Computed values

With ωB97M-V/C-PCM//B3LYP-D4, we obtain for the aqueous cleavage of the Ti-N bond of Ti(OOH)(OH)2-NHTi(OH)3 (a cluster model of titanium nitride in peroxide) by HCl (3 further explicit waters, etchant at 1 mol/L, its parts already together, a path on which the metal first binds the new group) (remark: this method missed its lab check; includes the metal's uptake of water; the metal may hold too few waters; forms with a further bridge, which can be much lower, were left out) a Gibbs free energy of the reactant complex relative to the separated reactants at 25 °C of -74.8 kJ mol⁻¹, a first transition-state free energy referenced to the reactants at infinite separation (titanium–chlorine bond formation, 25 °C) of -38.5 kJ mol⁻¹ and a free energy of the product complex with respect to the isolated reactants at 25 °C of -130.0 kJ mol⁻¹.
With r2SCAN-D4/SMD//B3LYP-D4, we obtain for the Ge-H oxidation step for SiGe in aqueous PAA (peracetic acid) modeled with the Ge(GeH3)(SiH3)2-H cluster (3 further explicit waters, etchant at 1 mol/L, one-step oxidation) (remark: this method missed its lab check) a Gibbs free energy of the reactant complex relative to the separated reactants at 25 °C of 21.9 kJ mol⁻¹, a Gibbs energy at 25 °C of the activated complex (forming Ge···O and H···O, breaking Ge···H and O···O) minus that of the isolated reactants of 58.6 kJ mol⁻¹ and a free energy of the product complex with respect to the isolated reactants at 25 °C of -326.1 kJ mol⁻¹.
With r2SCAN-D4/SMD//B3LYP-D4, we obtain for B–O bond scission by H3PO4(aq) in the B(OH)2-OSi(OH)3 cluster model of borosilicate glass (6 further explicit waters, etchant at 1 mol/L, associative path) (remark: this method missed its lab check) a Gibbs free energy of the reactant complex relative to the separated reactants at 25 °C of -1.1 kJ mol⁻¹, a Gibbs free energy of the first transition state (B-O bond formation and H transfer) relative to the separated reactants at 25 °C of 33.1 kJ mol⁻¹, a ΔG(INT) vs. separated reactants (adduct, 25 °C) of 21.1 kJ mol⁻¹, a ΔG_TS2 (B-O breaking + H transfer, T = 25 °C, relative to the free reactants) of 51.1 kJ mol⁻¹ and a free energy of the product complex with respect to the isolated reactants at 25 °C of 29.0 kJ mol⁻¹.
Calculations on wet-chemical oxidation of the Ge-Ge bond in the germanium model cluster GeH2(OH)-GeH3 by aqueous H2O2 containing NH3 (3 further explicit waters, etchant at 1 mol/L, its parts already together, one-step oxidation) with ωB97M-V/SMD//B3LYP-D4 (remark: this method missed its lab check) yield a Gibbs free energy of the reactant complex relative to the separated reactants at 25 °C of 19.7 kJ mol⁻¹, a ΔG‡ (separated-reactant reference), 2 Ge-O bonds form while Ge-Ge and O-O break and H transfers, 25 °C of 114.0 kJ mol⁻¹ and a free energy of the product complex with respect to the isolated reactants at 25 °C of -351.0 kJ mol⁻¹.
Calculations on Ge-Ge bond cleavage by HF in the germanium cluster model Ge(GeH3)(OH)F-GeH3 in water (3 further explicit waters, etchant at 1 mol/L, associative path) with r2SCAN-D4/SMD//B3LYP-D4 (remark: this method missed its lab check) yield a Gibbs free energy of the reactant complex relative to the separated reactants at 25 °C of 16.3 kJ mol⁻¹, a Gibbs energy change from the separated reactants to the first intermediate (adduct) at 25 °C of 27.9 kJ mol⁻¹, a ΔG_TS2 (Ge-Ge breaking, T = 25 °C, relative to the free reactants) of 131.9 kJ mol⁻¹, a relative Gibbs energy ΔG of INT2 (bond cleaved, incoming group bound to the central atom, 25 °C, separated reactants as zero) of 120.4 kJ mol⁻¹ and a free energy of the product complex with respect to the isolated reactants at 25 °C of 5.0 kJ mol⁻¹.
Calculations on the rupture of the Si–F bond on acid (H3O⁺) hydrolysis of Si(OH)3-F in water (no further explicit waters, etchant at 1 mol/L, associative path) with PBE0-D3(BJ)/SMD//B3LYP-D4 (remark: this method missed its lab check; with so few waters the separated reactants lie too high, so the etchant seems too reactive) yield a Gibbs free energy of the reactant complex relative to the separated reactants at 25 °C of -0.9 kJ mol⁻¹, a Gibbs free energy of the first transition state (Si-O bond formation and H transfer) relative to the separated reactants at 25 °C of 53.2 kJ mol⁻¹, a ΔG(INT) vs. separated reactants (adduct, 25 °C) of 29.5 kJ mol⁻¹, a ΔG_TS2 (Si-F breaking + H transfer, T = 25 °C, relative to the free reactants) of 136.2 kJ mol⁻¹ and a free energy of the product complex with respect to the isolated reactants at 25 °C of 79.1 kJ mol⁻¹.
With LC-ωPBE-D3(BJ)/SMD//B3LYP-D4, we obtain for the wet-etch step in which aqueous H2F3⁻ breaks the Si-O bond of the SiO2 cluster model Si(OSiH3)(OH)F-OSiH3 (3 further explicit waters, etchant at 1 mol/L, associative path) (remark: this method missed its lab check) a Gibbs free energy of the reactant complex relative to the separated reactants at 25 °C of 21.2 kJ mol⁻¹, a first transition-state free energy referenced to the reactants at infinite separation (silicon–fluorine bond formation, 25 °C) of 41.4 kJ mol⁻¹, a Gibbs energy change from the separated reactants to the first intermediate (adduct) at 25 °C of 24.8 kJ mol⁻¹, a free energy of intermediate 2 (an adduct) with respect to the isolated reactants at 25 °C of 39.1 kJ mol⁻¹, a ΔG‡ for Si-O bond cleavage via TS3 measured from the separated reactants at 25 °C of 48.1 kJ mol⁻¹ and a free energy of the product complex with respect to the isolated reactants at 25 °C of 7.0 kJ mol⁻¹.
With PBE0-D3(BJ)/SMD//B3LYP-D4, we obtain for the aqueous-phase hydrolysis of the W-O linkage by water in the WO2(OH)-OWO2OH cluster representing WO3 (4 further explicit waters, in pure water, hydrolysis) (remark: this method missed its lab check; includes the metal's uptake of water; the metal may hold too few waters; forms with a further bridge, which can be much lower, were left out) a Gibbs free energy of the reactant complex relative to the separated reactants at 25 °C of -36.7 kJ mol⁻¹, a ΔG‡ (W–O cleavage, 25 °C, vs. separated reactants) of 6.2 kJ mol⁻¹ and a free energy of the product complex with respect to the isolated reactants at 25 °C of -7.6 kJ mol⁻¹.
Calculations on the aqueous cleavage of the Si-Si bond of SiH(SiH3)(OH)-SiH3 (a cluster model of silicon) by HF2⁻ with NH4⁺ (3 further explicit waters, etchant at 1 mol/L, its parts already together, associative path) with PBE0-D3(BJ)/SMD//B3LYP-D4 (remark: this method missed its lab check) yield a Gibbs free energy of the reactant complex relative to the separated reactants at 25 °C of 16.1 kJ mol⁻¹, a ΔG_TS1 vs. isolated reactants (Si–F bond making plus 2 H transfers, T = 25 °C) of 61.2 kJ mol⁻¹, a ΔG(INT) vs. separated reactants (adduct, 25 °C) of 39.4 kJ mol⁻¹, a ΔG‡ of TS2 for Si–Si scission with 3 H transfers at 25 °C, measured from the separated reactants of 82.8 kJ mol⁻¹ and a free energy of the product complex with respect to the isolated reactants at 25 °C of -72.6 kJ mol⁻¹.
With LC-ωPBE-D3(BJ)/SMD//B3LYP-D4, we obtain for aqueous H3O⁺ attack on the Si-O bond of the Si(OH)3-OSi(CH3)3 cluster (silylated oxide or low-k film model) by acid hydrolysis (3 further explicit waters, etchant at 1 mol/L, associative path) (remark: this method missed its lab check; probably too high, as the hydronium must stay beside the bond) a Gibbs free energy of the reactant complex relative to the separated reactants at 25 °C of 29.7 kJ mol⁻¹, a ΔG(INT) vs. separated reactants (adduct, 25 °C) of 90.9 kJ mol⁻¹, a ΔG_TS2 (Si-O breaking + H transfer, T = 25 °C, relative to the free reactants) of 90.1 kJ mol⁻¹ and a free energy of the product complex with respect to the isolated reactants at 25 °C of 49.8 kJ mol⁻¹.
Calculations on the aqueous cleavage of the Si-O bond of Si(OH)3-OGe(OH)3 (a cluster model of SiGe's oxide) by H2F3⁻ (3 further explicit waters, etchant at 1 mol/L, associative path) with LC-ωPBE-D3(BJ)/SMD//B3LYP-D4 (remark: this method missed its lab check) yield a Gibbs free energy of the reactant complex relative to the separated reactants at 25 °C of 2.9 kJ mol⁻¹, a first transition-state free energy referenced to the reactants at infinite separation (silicon–fluorine bond formation, 25 °C) of 46.1 kJ mol⁻¹, a Gibbs energy change from the separated reactants to the first intermediate (adduct) at 25 °C of 27.4 kJ mol⁻¹, a free energy of intermediate 2 (an adduct) with respect to the isolated reactants at 25 °C of 23.7 kJ mol⁻¹ and a free energy of the product complex with respect to the isolated reactants at 25 °C of -1.3 kJ mol⁻¹.
Calculations on Ga-N bond breaking by H3PO4(aq) in GaN modeled as a GaF2(H2O)-NHGa(OH)2(H2O) cluster (3 further explicit waters, etchant at 1 mol/L, a path on which the metal first binds the new group) with LC-ωPBE-D3(BJ)/SMD//B3LYP-D4 (remark: this method missed its lab check; includes the metal's uptake of water; the metal may hold too few waters; forms with a further bridge, which can be much lower, were left out) yield a Gibbs free energy of the reactant complex relative to the separated reactants at 25 °C of -23.7 kJ mol⁻¹, a first transition-state free energy referenced to the reactants at infinite separation (gallium–oxygen bond formation, 25 °C) of -7.7 kJ mol⁻¹, a Gibbs energy with respect to the infinitely separated reactants of the intermediate with the bond intact and a new group other than water coordinated to the metal at 25 °C of -39.8 kJ mol⁻¹, a relative Gibbs energy of TS2 at 25 °C (Ga-N cleavage and 2 H transfers, separated reactants set to zero) of 29.6 kJ mol⁻¹ and a free energy of the product complex with respect to the isolated reactants at 25 °C of -67.2 kJ mol⁻¹.
With ωB97M-V/SMD//B3LYP-D4, we obtain for the aqueous cleavage of the Si-O bond of Si(CH2NH2)(OH)2-OSiH3 (a cluster model of a low-k film or a silane's monolayer) by HF with H3O⁺ (3 further explicit waters, etchant at 1 mol/L, its parts already together, associative path) (remark: this method missed its lab check) a Gibbs free energy of the reactant complex relative to the separated reactants at 25 °C of -51.3 kJ mol⁻¹, a first transition-state free energy referenced to the reactants at infinite separation (silicon–fluorine bond formation, 25 °C) of -24.8 kJ mol⁻¹, a Gibbs energy change from the separated reactants to the first intermediate (adduct) at 25 °C of -42.7 kJ mol⁻¹, a free energy of intermediate 2 (an adduct) with respect to the isolated reactants at 25 °C of -39.2 kJ mol⁻¹, a ΔG‡ for Si-O bond cleavage via TS3 measured from the separated reactants at 25 °C of -39.1 kJ mol⁻¹ and a free energy of the product complex with respect to the isolated reactants at 25 °C of -61.1 kJ mol⁻¹.
Calculations on the aqueous cleavage of the Si-O bond of Si(CF3)(OH)2-OSiH3 (a cluster model of a low-k film or a silane's monolayer) by F⁻ (3 further explicit waters, etchant at 1 mol/L, associative path) with ωB97M-V/C-PCM//B3LYP-D4 (remark: this method missed its lab check) yield a Gibbs free energy of the reactant complex relative to the separated reactants at 25 °C of -1.4 kJ mol⁻¹, a first transition-state free energy referenced to the reactants at infinite separation (silicon–fluorine bond formation, 25 °C) of 10.5 kJ mol⁻¹, a ΔG(INT) vs. separated reactants (adduct, 25 °C) of -25.9 kJ mol⁻¹, a ΔG of TS2 vs. separated reactants (Si–O cleavage, 25 °C) of 46.2 kJ mol⁻¹ and a free energy of the product complex with respect to the isolated reactants at 25 °C of -13.9 kJ mol⁻¹.
Calculations on Ti-O bond breaking by HF(aq) in TiO2 modeled as a Ti(OH)F2-OTi(OH)3 cluster (3 further explicit waters, etchant at 1 mol/L, a path on which the metal first binds the new group) with ωB97M-V/C-PCM//B3LYP-D4 (remark: this method missed its lab check; includes the metal's uptake of water; the metal may hold too few waters; forms with a further bridge, which can be much lower, were left out) yield a Gibbs free energy of the reactant complex relative to the separated reactants at 25 °C of -35.6 kJ mol⁻¹, a Gibbs free energy of the first transition state (Ti-F bond formation and H transfer) relative to the separated reactants at 25 °C of -0.4 kJ mol⁻¹, a Gibbs energy with respect to the infinitely separated reactants of the intermediate with the bond intact and a new group other than water coordinated to the metal at 25 °C of -81.3 kJ mol⁻¹ and a free energy of the product complex with respect to the isolated reactants at 25 °C of -44.6 kJ mol⁻¹.
Calculations on aqueous F⁻-assisted H2O2 oxidation of the Ge-H bond of GeH(SiH3)2-H, a cluster model for SiGe (3 further explicit waters, etchant at 1 mol/L, its parts already together, one-step oxidation) with r2SCAN-D4/SMD//B3LYP-D4 (remark: this method missed its lab check) yield a Gibbs free energy of the reactant complex relative to the separated reactants at 25 °C of 23.5 kJ mol⁻¹, a GTS − G_reactants (separated reactants) for forming Ge-O and H-O, breaking Ge-H and O-O and transferring H, at 25 °C of 92.4 kJ mol⁻¹ and a free energy of the product complex with respect to the isolated reactants at 25 °C of -327.5 kJ mol⁻¹.
With PBE0-D3(BJ)/SMD//B3LYP-D4, we obtain for the aqueous cleavage of the Ge-N bond of GeF3-NHGe(OH)3 (a cluster model of the oxidised surface of a nitride of Ge) by OH⁻ (3 further explicit waters, etchant at 1 mol/L, associative path) (remark: this method missed its lab check) a Gibbs free energy of the reactant complex relative to the separated reactants at 25 °C of -11.1 kJ mol⁻¹, a Gibbs energy change from the separated reactants to the first intermediate (adduct) at 25 °C of -39.4 kJ mol⁻¹, a free energy of intermediate 2 (an adduct) with respect to the isolated reactants at 25 °C of -101.2 kJ mol⁻¹, an Int3 adduct free energy vs. free reactants (25 °C) of -73.5 kJ mol⁻¹, a ΔG(TS4) vs. separated reactants (2 H transfers, 25 °C) of -63.8 kJ mol⁻¹ and a Gibbs free energy of the fourth intermediate (adduct) relative to the separated reactants at 25 °C of -119.4 kJ mol⁻¹.
Calculations on the aqueous-phase hydrolysis of the Si-O linkage by water in the Si(OSiH3)(OH)2-OH cluster representing SiO2 (3 further explicit waters, in pure water, associative path) with ωB97M-V/SMD//B3LYP-D4 (remark: this method missed its lab check) yield a Gibbs free energy of the reactant complex relative to the separated reactants at 25 °C of 11.5 kJ mol⁻¹, a first transition-state free energy referenced to the reactants at infinite separation (silicon–oxygen bond formation, 25 °C) of 54.5 kJ mol⁻¹, a Gibbs energy change from the separated reactants to the first intermediate (adduct) at 25 °C of 53.9 kJ mol⁻¹, a free energy of intermediate 2 (an adduct) with respect to the isolated reactants at 25 °C of 84.8 kJ mol⁻¹, an Int3 adduct free energy vs. free reactants (25 °C) of 50.8 kJ mol⁻¹ and a relative Gibbs energy of TS4 (Si-O bond breaking, 25 °C, separated reactants set to zero) of 55.7 kJ mol⁻¹.
Calculations on OH⁻-induced Si–Si cleavage of SiH(SiH3)2-SiH3 in water (cluster model for Si) (no further explicit waters, etchant at 1 mol/L, associative path) with ωB97M-V/SMD//B3LYP-D4 (remark: this method missed its lab check; with so few waters the separated reactants lie too high, so the etchant seems too reactive) yield a Gibbs free energy of the reactant complex relative to the separated reactants at 25 °C of 17.6 kJ mol⁻¹, a first transition-state free energy referenced to the reactants at infinite separation (silicon–oxygen bond formation, 25 °C) of 30.3 kJ mol⁻¹, a Gibbs energy change from the separated reactants to the first intermediate (adduct) at 25 °C of -20.9 kJ mol⁻¹, a ΔG_TS2 (Si-Si breaking, T = 25 °C, relative to the free reactants) of 5.4 kJ mol⁻¹, a relative Gibbs energy ΔG of INT2 (bond cleaved, incoming group bound to the central atom, 25 °C, separated reactants as zero) of -12.3 kJ mol⁻¹ and a ΔG‡ for H transfer via TS3 measured from the separated reactants at 25 °C of -3.6 kJ mol⁻¹.
Calculations on the Si-Si bond oxidation of SiH3-SiH3 (silicon cluster model) by HO2⁻ in aqueous solution (6 further explicit waters, etchant at 1 mol/L, multistep oxidation) with PBE0-D3(BJ)/SMD//B3LYP-D4 (remark: this method missed its lab check) yield a Gibbs free energy of the reactant complex relative to the separated reactants at 25 °C of 20.6 kJ mol⁻¹, a first transition-state free energy referenced to the reactants at infinite separation (silicon–oxygen bond formation, 25 °C) of 41.0 kJ mol⁻¹, a free energy ΔG_int at 25 °C of the reaction intermediate prior to bond scission relative to the free reactants of 31.7 kJ mol⁻¹, a relative Gibbs energy of TS2 at 25 °C (forming Si–O, breaking Si–Si and O–O, separated reactants = 0) of 57.4 kJ mol⁻¹ and a free energy of the product complex with respect to the isolated reactants at 25 °C of -476.1 kJ mol⁻¹.
Calculations on the aqueous cleavage of the Si-N bond of SiF3-N(CH3)SiH3 (a cluster model of SiCN) by HF2⁻ (3 further explicit waters, etchant at 1 mol/L, associative path) with ωB97M-V/SMD//B3LYP-D4 (remark: this method missed its lab check) yield a Gibbs free energy of the reactant complex relative to the separated reactants at 25 °C of 25.3 kJ mol⁻¹, a first transition-state free energy referenced to the reactants at infinite separation (silicon–fluorine bond formation, 25 °C) of 28.2 kJ mol⁻¹, a Gibbs energy change from the separated reactants to the first intermediate (adduct) at 25 °C of -11.4 kJ mol⁻¹, a Gibbs free energy of the second transition state (H transfer) relative to the separated reactants at 25 °C of -2.2 kJ mol⁻¹, a free energy of intermediate 2 (an adduct) with respect to the isolated reactants at 25 °C of -26.4 kJ mol⁻¹ and a Gibbs energy ΔG of transition state 3 (silicon–oxygen bond formation) at 25 °C with respect to the reactants at infinite separation of -17.2 kJ mol⁻¹.
Calculations on the wet-etch step in which aqueous OH⁻ breaks the Al-O bond of the Al2O3 cluster model AlCl2(H2O)-OAl(OH)2(H2O) (3 further explicit waters, etchant at 1 mol/L, hydrolysis) with PBE0-D3(BJ)/SMD//B3LYP-D4 (remark: this method missed its lab check; includes the metal's uptake of water; the metal may hold too few waters; forms with a further bridge, which can be much lower, were left out) yield a Gibbs free energy of the reactant complex relative to the separated reactants at 25 °C of -61.1 kJ mol⁻¹, a ΔG‡ (Al–O cleavage, 25 °C, vs. separated reactants) of -45.2 kJ mol⁻¹ and a free energy of the product complex with respect to the isolated reactants at 25 °C of -59.3 kJ mol⁻¹.
Calculations on the wet-etch step in which aqueous HF2⁻ breaks the Ti-O bond of the TiO2 cluster model Ti(OH)3-OTi(OH)3 (no further explicit waters, etchant at 1 mol/L, a path on which the metal first binds the new group) with ωB97M-V/SMD//B3LYP-D4 (remark: this method missed its lab check; includes the metal's uptake of water; the metal may hold too few waters; with so few waters the separated reactants lie too high, so the etchant seems too reactive; forms with a further bridge, which can be much lower, were left out) yield a Gibbs free energy of the reactant complex relative to the separated reactants at 25 °C of -13.2 kJ mol⁻¹, a Gibbs free energy of the first transition state (Ti-F bond formation and H transfer) relative to the separated reactants at 25 °C of -2.9 kJ mol⁻¹, a Gibbs energy change at 25 °C from the separated reactants to the first intermediate (bond uncleaved, metal bearing a new group other than water) of -38.5 kJ mol⁻¹, a ΔG‡(TS2) with respect to the separated reactants for Ti–F bond formation at 25 °C of -17.5 kJ mol⁻¹, a Gibbs free energy of the second intermediate (bond intact, new non-water ligand on the metal) relative to the separated reactants at 25 °C of -66.9 kJ mol⁻¹ and a ΔG‡ for Ti-O bond cleavage via TS3 measured from the separated reactants at 25 °C of -22.5 kJ mol⁻¹.
With ωB97M-V/SMD//B3LYP-D4, we obtain for Hf–O bond cleavage in Hf(OH)F2-OHf(OH)3 (a cluster model of HfO2) by F⁻ in aqueous solution (3 further explicit waters, etchant at 1 mol/L, a path on which the metal first binds the new group) (remark: this method missed its lab check; includes the metal's uptake of water; the metal may hold too few waters; forms with a further bridge, which can be much lower, were left out) a Gibbs free energy of the reactant complex relative to the separated reactants at 25 °C of -87.6 kJ mol⁻¹, a first transition-state free energy referenced to the reactants at infinite separation (hafnium–fluorine bond formation, 25 °C) of -75.8 kJ mol⁻¹, a Gibbs energy with respect to the infinitely separated reactants of the intermediate with the bond intact and a new group other than water coordinated to the metal at 25 °C of -163.8 kJ mol⁻¹, a ΔG of TS2 vs. separated reactants (Hf–O cleavage, 25 °C) of -91.9 kJ mol⁻¹ and a free energy of the product complex with respect to the isolated reactants at 25 °C of -112.6 kJ mol⁻¹.
With ωB97M-V/SMD//B3LYP-D4, we obtain for the aqueous cleavage of the Si-O bond of Si(C(CH3)3)(OH)2-OSiH3 (a cluster model of a low-k film or a silane's monolayer) by water (helped by H3PO4) (3 further explicit waters, etchant at 1 mol/L, associative path) (remark: this method missed its lab check) a Gibbs free energy of the reactant complex relative to the separated reactants at 25 °C of 10.8 kJ mol⁻¹, a ΔG(INT) vs. separated reactants (adduct, 25 °C) of 115.0 kJ mol⁻¹ and a free energy of the product complex with respect to the isolated reactants at 25 °C of 35.7 kJ mol⁻¹.
Calculations on hydrolytic Si–O bond scission of Si(OH)3-OH by H3O⁺ in aqueous acid (no further explicit waters, etchant at 1 mol/L, associative path) with ωB97M-V/C-PCM//B3LYP-D4 (remark: this method missed its lab check; with so few waters the separated reactants lie too high, so the etchant seems too reactive) yield a Gibbs free energy of the reactant complex relative to the separated reactants at 25 °C of -12.8 kJ mol⁻¹, a first transition-state free energy referenced to the reactants at infinite separation (silicon–oxygen bond formation, 25 °C) of 26.3 kJ mol⁻¹, a ΔG(INT) vs. separated reactants (adduct, 25 °C) of 8.4 kJ mol⁻¹, a ΔG of TS2 vs. separated reactants (Si–O cleavage, 25 °C) of 25.9 kJ mol⁻¹ and a free energy of the product complex with respect to the isolated reactants at 25 °C of -12.2 kJ mol⁻¹.
With PBE0-D3(BJ)/SMD//B3LYP-D4, we obtain for the aqueous-phase hydrolysis of the Si-O linkage by water in the Si(OH)F2-OSiH3 cluster representing SiO2 (6 further explicit waters, in pure water, associative path) (remark: this method missed its lab check) a Gibbs free energy of the reactant complex relative to the separated reactants at 25 °C of 12.4 kJ mol⁻¹, a first transition-state free energy referenced to the reactants at infinite separation (silicon–oxygen bond formation, 25 °C) of 30.9 kJ mol⁻¹, a Gibbs energy change from the separated reactants to the first intermediate (adduct) at 25 °C of 20.3 kJ mol⁻¹, a Gibbs free energy of the second transition state (H transfer) relative to the separated reactants at 25 °C of 16.6 kJ mol⁻¹, a free energy of intermediate 2 (an adduct) with respect to the isolated reactants at 25 °C of 11.3 kJ mol⁻¹ and a G_rel of the 3rd TS (Si–O bond scission with H transfer, T = 25 °C, zero at isolated reactants) of 31.6 kJ mol⁻¹.
With PBE0-D3(BJ)/SMD//B3LYP-D4, we obtain for the aqueous oxidation of the Ge-Si bond of Ge(SiH3)2(OH)-SiH3 (a cluster model of SiGe) by H2O2 with NH3 (3 further explicit waters, etchant at 1 mol/L, its parts already together, multistep oxidation) (remark: this method missed its lab check) a Gibbs free energy of the reactant complex relative to the separated reactants at 25 °C of 14.3 kJ mol⁻¹, a Gibbs free energy of the first transition state (Si-O bond formation and H transfer) relative to the separated reactants at 25 °C of 44.2 kJ mol⁻¹, a free energy ΔG_int at 25 °C of the reaction intermediate prior to bond scission relative to the free reactants of 38.2 kJ mol⁻¹, a Gibbs energy of the second transition state relative to the separated reactants (Ge-O forms, Ge-Si breaks and O-O breaks, 25 °C) of 49.6 kJ/mol and a free energy of the product complex with respect to the isolated reactants at 25 °C of -402.1 kJ mol⁻¹.
With ωB97M-V/SMD//B3LYP-D4, we obtain for Sc–O bond cleavage in ScCl2(H2O)-OSc(OH)2(H2O) (a cluster model of Sc2O3) by F⁻ in aqueous solution (3 further explicit waters, etchant at 1 mol/L, a path on which the metal first binds the new group) (remark: this method missed its lab check; includes the metal's uptake of water; the metal may hold too few waters; forms with a further bridge, which can be much lower, were left out) a Gibbs free energy of the reactant complex relative to the separated reactants at 25 °C of -87.5 kJ mol⁻¹, a first transition-state free energy referenced to the reactants at infinite separation (scandium–fluorine bond formation, 25 °C) of -53.1 kJ mol⁻¹, a Gibbs energy with respect to the infinitely separated reactants of the intermediate with the bond intact and a new group other than water coordinated to the metal at 25 °C of -125.2 kJ mol⁻¹, a ΔG_TS2 (Sc-O breaking + H transfer, T = 25 °C, relative to the free reactants) of -74.1 kJ mol⁻¹ and a free energy of the product complex with respect to the isolated reactants at 25 °C of -92.8 kJ mol⁻¹.
With ωB97M-V/C-PCM//B3LYP-D4, we obtain for the aqueous cleavage of the Sn-O bond of Sn(OH)3-OGa(OH)2(H2O) (a cluster model of an oxide of In, Ga, Zn or Sn, such as IGZO or ITO) by water (3 further explicit waters, in pure water, hydrolysis) (remark: this method missed its lab check; includes the metal's uptake of water; the metal may hold too few waters; forms with a further bridge, which can be much lower, were left out) a Gibbs free energy of the reactant complex relative to the separated reactants at 25 °C of -79.7 kJ mol⁻¹ and a free energy of the product complex with respect to the isolated reactants at 25 °C of -54.6 kJ mol⁻¹.
Calculations on aqueous HF/H3PO4 etching of the Si-O bond of Si(OH)F2-OH (3 further explicit waters, etchant at 1 mol/L, its parts already together, associative path) with ωB97M-V/C-PCM//B3LYP-D4 (remark: this method missed its lab check) yield a Gibbs free energy of the reactant complex relative to the separated reactants at 25 °C of 36.9 kJ mol⁻¹, a first transition-state free energy referenced to the reactants at infinite separation (silicon–fluorine bond formation, 25 °C) of 43.5 kJ mol⁻¹, a Gibbs energy change from the separated reactants to the first intermediate (adduct) at 25 °C of 8.4 kJ mol⁻¹, a Gibbs free energy of the second transition state (H transfer) relative to the separated reactants at 25 °C of 20.7 kJ mol⁻¹, a free energy of intermediate 2 (an adduct) with respect to the isolated reactants at 25 °C of 13.4 kJ mol⁻¹ and a free energy of the product complex with respect to the isolated reactants at 25 °C of 12.3 kJ mol⁻¹.
Calculations on the aqueous cleavage of the Si-Si bond of SiH(OSiH3)2-SiH3 (a cluster model of silicon's native oxide) by water (helped by H3PO4) (3 further explicit waters, etchant at 1 mol/L, associative path) with ωB97M-V/SMD//B3LYP-D4 (remark: this method missed its lab check) yield a Gibbs free energy of the reactant complex relative to the separated reactants at 25 °C of 35.3 kJ mol⁻¹, a Gibbs free energy of the first transition state (Si-O bond formation and H transfer) relative to the separated reactants at 25 °C of 90.2 kJ mol⁻¹, a ΔG(INT) vs. separated reactants (adduct, 25 °C) of 77.6 kJ mol⁻¹, a ΔG‡ of TS2 for Si–Si scission with 2 H transfers at 25 °C, measured from the separated reactants of 106.8 kJ mol⁻¹ and a free energy of the product complex with respect to the isolated reactants at 25 °C of -94.4 kJ mol⁻¹.